Computed values

orthorhombic Y2TiO5 | r2SCAN+rVV10 | formation energy -3.79 eV/atom
VP2O7 (space group P21/c) | DFT (r2SCAN) | formation energy -2.43 eV/atom
NaGa3(SeO4)2F6 (space group R-3m) | hybrid DFT (HSE06) | formation energy -1.75 eV/atom
HgZnSi2As3P (space group P1) | r2SCANh | formation energy -0.20 eV/atom
Na6O(PO4)Cl (space group F-43m) | r2SCAN+rVV10 | formation energy -2.09 eV/atom
VO(AsO4) (space group P4/n) | r2SCAN+rVV10 | formation energy -1.90 eV/atom
BaPbTiNbO6 (space group F-43m) | DFT (r2SCAN) | formation energy -2.83 eV/atom
Mg7NiO8 (space group R-3m) | r2SCAN+U | formation energy -2.82 eV/atom
ZnBeS2 (space group P-4m2) | hybrid DFT (HSE06) | formation energy -1.04 eV/atom
Ge2Te3 (space group P-31m) | optB86b-vdW | formation energy -0.03 eV/atom
Fe4Ni5Zn (space group P4/m) | DFT (r2SCAN) | formation energy -0.10 eV/atom
In2PTe (space group P-3m1) | r2SCAN+rVV10 | formation energy -0.35 eV/atom
fluorite-type PrH2 | DFT (r2SCAN) | formation energy -0.72 eV/atom; vs experiment: formation enthalpy -200 kJ/mol (single crystal, 298 K)
ZrWCo (space group Imma) | DFT (r2SCAN) | formation energy -0.06 eV/atom
KSc2InS4 (space group P2/m) | DFT (r2SCAN) | formation energy -1.77 eV/atom
TlSnO3 (space group Pm-3m) | r2SCAN+rVV10 | formation energy -1.24 eV/atom
Ti3WIr4 (space group I4/mmm) | DFT (r2SCAN) | formation energy -0.70 eV/atom
heazlewoodite (Ni3S2), treated as non-magnetic | DFT (r2SCAN) | formation energy -0.43 eV/atom; vs experiment: Ni3S2 (R32): formation enthalpy -216 kJ/mol (298 K)
CaPbSe2 (space group R-3m) | r2SCAN+rVV10 | formation energy -1.49 eV/atom
HgZnSe2 (space group Pna21) | HSE06+D3 | formation energy -0.55 eV/atom
LiCuTe (space group R-3m) | r2SCAN+D4 | formation energy -0.52 eV/atom
B2 WMo (space group Pm-3m) | DFT (r2SCAN) | formation energy -0.01 eV/atom
HgMo2Te4 (space group R-3m) | r2SCAN+rVV10 | formation energy -0.25 eV/atom
Zn5Te4Se (space group P3m1) | HSE06+D3 | formation energy -0.57 eV/atom